Within r2SCAN+rVV10 shifted to the HSE06 gap, RbAg$_2$TeCl$_8$ (space group P$\bar{1}$) is found to have an absorption threshold for vertical transitions at α = 10 μm⁻¹ of 0.27 eV, an α at 589 nm (direct transitions only) of 3.7 per μm and a maximum theoretical PV efficiency for a 0.5-micrometer-thick absorber (direct absorption only) of 2.5 %.
Within r2SCAN+rVV10 shifted to the HSE06 gap, AcSbOS$_2$ (space group P4/nmm) is found to have an absorption threshold for vertical transitions at α = 10 μm⁻¹ of 1.04 eV, an α at 589 nm (direct transitions only) of 50 per μm and a maximum theoretical PV efficiency for a 0.5-micrometer-thick absorber (direct absorption only) of 22.2 %.
Within r2SCAN+U shifted to the HSE06 gap, Cs$_2$LiCeCl$_6$ (space group Fm$\bar{3}$m) is found to have an absorption threshold for vertical transitions at α = 10 μm⁻¹ of 7.84 eV, an α at 589 nm (direct transitions only) of 0.00 per μm and a maximum theoretical PV efficiency for a 0.5-micrometer-thick absorber (direct absorption only) of 0.0 %.
Cs2PtF6 (space group Fm-3m) was studied in r2SCAN shifted to the HSE06 gap, where its absorption threshold for vertical transitions at α = 10 μm⁻¹ equals 7.60 eV, its α at 589 nm (direct transitions only) equals 0.00 per μm and its maximum theoretical PV efficiency for a 0.5-micrometer-thick absorber (direct absorption only) equals 0.0 %.
Within r2SCAN+U shifted to the HSE06 gap, Y3Fe2Al3O12 (space group Ia-3d) is found to have an absorption threshold for vertical transitions at α = 10 μm⁻¹ of 4.38 eV, an α at 589 nm (direct transitions only) of 0.00 per μm and a maximum theoretical PV efficiency for a 0.5-micrometer-thick absorber (direct absorption only) of 0.0 %.
Within r2SCAN shifted to the HSE06 gap, Pd$_2$In$_2$O$_7$ pyrochlore is found to have an absorption threshold for vertical transitions at α = 10 μm⁻¹ of 3.69 eV, an α at 589 nm (direct transitions only) of 0.00 per μm and a maximum theoretical PV efficiency for a 0.5-micrometer-thick absorber (direct absorption only) of 1.2 %.
RhF3 (space group Fd-3m) was studied in r2SCAN shifted to the HSE06 gap, where its absorption threshold for vertical transitions at α = 10 μm⁻¹ equals 3.96 eV, its α at 589 nm (direct transitions only) equals 0.00 per μm and its maximum theoretical PV efficiency for a 0.5-micrometer-thick absorber (direct absorption only) equals 2.3 %.
double perovskite Cs2AgInF6 (space group Fm-3m) was studied in r2SCAN shifted to the HSE06 gap, where its absorption threshold for vertical transitions at α = 10 μm⁻¹ equals 6.82 eV, its α at 589 nm (direct transitions only) equals 0.00 per μm and its maximum theoretical PV efficiency for a 0.5-micrometer-thick absorber (direct absorption only) equals 0.0 %.
ordered HfI$_{1.5}$Br$_{1.5}$ (space group P$\bar{6}$2m) was studied in r2SCAN+rVV10 shifted to the HSE06 gap, where its absorption threshold for vertical transitions at α = 10 μm⁻¹ equals 1.09 eV and its maximum theoretical PV efficiency for a 0.5-micrometer-thick absorber (direct absorption only) equals 14.6 %.
Within r2SCAN+U shifted to the HSE06 gap, CaCrF6 (space group Fm-3m) is found to have an absorption threshold for vertical transitions at α = 10 μm⁻¹ of 5.35 eV, an α at 589 nm (direct transitions only) of 0.00 per μm and a maximum theoretical PV efficiency for a 0.5-micrometer-thick absorber (direct absorption only) of 0.9 %.
Fr2NaDyBr6 (space group Fm-3m) was studied in r2SCAN+rVV10 shifted to the HSE06 gap, where its absorption threshold for vertical transitions at α = 10 μm⁻¹ equals 5.87 eV, its α at 589 nm (direct transitions only) equals 0.00 per μm and its maximum theoretical PV efficiency for a 0.5-micrometer-thick absorber (direct absorption only) equals 0.0 %.
Within r2SCAN shifted to the HSE06 gap, PbMg6O8 (space group Fm-3m) is found to have an absorption threshold for vertical transitions at α = 10 μm⁻¹ of 5.03 eV, an α at 589 nm (direct transitions only) of 0.00 per μm and a maximum theoretical PV efficiency for a 0.5-micrometer-thick absorber (direct absorption only) of 0.0 %.
Rb$_8$Ga$_5$H$_{15}$ (space group Fd$\bar{3}$) was studied in r2SCAN shifted to the HSE06 gap, where its absorption threshold for vertical transitions at α = 10 μm⁻¹ equals 3.81 eV, its α at 589 nm (direct transitions only) equals 0.00 per μm and its maximum theoretical PV efficiency for a 0.5-micrometer-thick absorber (direct absorption only) equals 0.5 %.
Within r2SCAN shifted to the HSE06 gap, Rb$_4$KNp$_3$O$_{12}$ (space group Im$\bar{3}$m) is found to have an absorption threshold for vertical transitions at α = 10 μm⁻¹ of 4.23 eV, an α at 589 nm (direct transitions only) of 0.00 per μm and a maximum theoretical PV efficiency for a 0.5-micrometer-thick absorber (direct absorption only) of 0.2 %.
Within r2SCAN shifted to the HSE06 gap, Sr$_2$YNbO$_6$ (space group Pn$\bar{3}$) is found to have an absorption threshold for vertical transitions at α = 10 μm⁻¹ of 5.19 eV, an α at 589 nm (direct transitions only) of 0.00 per μm and a maximum theoretical PV efficiency for a 0.5-micrometer-thick absorber (direct absorption only) of 0.0 %.
Within r2SCAN+rVV10 shifted to the HSE06 gap, Fr₂PdI₂Cl₄ (space group I4/mmm) is found to have an absorption threshold for vertical transitions at α = 10 μm⁻¹ of 1.90 eV and a maximum theoretical PV efficiency for a 0.5-micrometer-thick absorber (direct absorption only) of 22.2 %.